Simulation summary

* Si(100)-(2×1):H (one H on each dimer atom) after adsorbing 2.5 HF per nm², 1.18 nm² cell: HSE06//r2SCAN+rVV10 (remark: a rebuilt layer, which a real surface needn't reach; r2SCAN+rVV10 missed its lab check on level shifts) valence band maximum of the slab relative to vacuum -5.82 eV, lowest unoccupied state of the slab, referenced to the vacuum level -3.81 eV
* hydroxylated α-Al2O3(0001), with 15.3 bridging OH per nm², reaction O-H* + AlMe2(OiPr) → O-AlMe2* + iPrOH (first ligand exchange), 1.37 nm² cell: r2SCAN+rVV10 post-reaction HOMO level of the slab relative to E_vac (any gaseous by-product removed) -6.04 eV, E_LUMO of the reacted slab vs. vacuum (any gas-phase product removed) -0.93 eV, μ_after − μ_before for the surface in this step (per cell, outward component, without any gaseous product) -0.53 e Å
* a-Si₃N₄ with 4.3 NH₂/nm² and 4.3 NH/nm², etch step (*N)3Si(NH2) + HF(g) + NH3(g) → (*N)3SiF + NH3(g) + NH3(g) (HF replacing NH2, with NH3 as the proton's relay), at the Si that starts bonded to N at 1.73, N at 1.73, N at 1.79 and N at 1.79 Å, whose 1.73 Å bond breaks, 1.16 nm² cell: r2SCAN+rVV10 (remark: one patch of a glass that a learned potential made; one site of one small amorphous model; the surface is metastable, as it has a lower form) slab HOMO energy vs. vacuum before the reaction step -4.52 eV, vacuum-referenced lowest unoccupied eigenvalue of the slab prior to the step -0.78 eV
* α-quartz SiO2(0001) with 9.7 geminal silanols per nm², etch step (*O)2SiF2 + NH3(g) → (*O)SiF2(NH2) + *OH (NH3 breaking the Si-O back bond), 1.44 nm² cell: r2SCAN+rVV10 slab HOMO energy vs. vacuum before the reaction step -8.17 eV, vacuum-referenced lowest unoccupied eigenvalue of the slab prior to the step -1.95 eV, outward dipole moment of the cell at the TS relative to the unreacted surface 0.25 e Å
* F-terminated amorphous HfO₂ (6.7 F nm⁻²), full inhibitor layer of (dimethylamino)trimethylsilane (bound by SiMe3(NMe2) + F* → C2H6N* + SiC3H9F), 1.19 nm² cell, 2.5 molecules per nm²: r2SCAN+rVV10 (remark: another form might fill its gaps; one patch of a glass that a learned potential made; the slab has a lower form; this layer may not form) highest occupied level of the slab relative to vacuum -6.00 eV, vacuum-referenced conduction band minimum (CBM) of the slab -1.66 eV
* initially bare monoclinic ZrO2(-111), after adsorbing 6.8 HCl per nm², 1.33 nm² cell: r2SCAN+rVV10 (remark: a rebuilt layer, which a real surface needn't reach) valence band maximum of the slab relative to vacuum -8.10 eV, lowest unoccupied state of the slab, referenced to the vacuum level -4.54 eV
* H-Ge(100) surface (2×1, 1 H on each dimer atom), etch step (*Ge)2(*GeH)GeH + HF(g) → (*Ge)(*GeH)GeHF + *GeH (HF breaking the Ge-Ge back bond), 1.28 nm² cell: r2SCAN+rVV10 (remark: its k-points omit Γ, so the gap may be too wide) slab HOMO energy vs. vacuum before the reaction step -4.93 eV, vacuum-referenced lowest unoccupied eigenvalue of the slab prior to the step -3.54 eV
* monolayer MoS₂ with F_S substitutions at a density of 8.6 nm⁻², 1.40 nm² cell: HSE06//r2SCAN+rVV10 (remark: a rebuilt layer, which a real surface needn't reach) valence band maximum of the slab relative to vacuum -6.05 eV, lowest unoccupied state of the slab, referenced to the vacuum level -4.80 eV